Computed values

* β-Sr2SiO4 in P21/c, Ag substituting for Sr (8-fold site), 1 in 8: r2SCAN+D3(BJ) total spin moment per cell 1 μ_B, maximum site-projected spin moment 0.438 μ_B
* strontium calcium mercury arsenide (SrCaHgAs2) in Cmc2_1, #36: PBEsol+D3 (remark: doubtful: it includes the strain energy of another functional's geometry) enthalpy of formation -1.05 eV/atom
* hafnium titanium nitride (Hf5TiN5) in C2/m, #12: PBEsol+DMFT largest long-lived d-shell local moment in the paramagnetic state 0.133 μ_B, max. d-shell μ_inst 1.440 μ_B, quasiparticle mass renormalisation 1.069
* rhombohedral lanthanum gallium oxide in R-3c, #167, Ge_Ga defect, 1 in 6: PET-OMat-S+D3(BJ) (machine-learned potential) energy of substitution 1.26 eV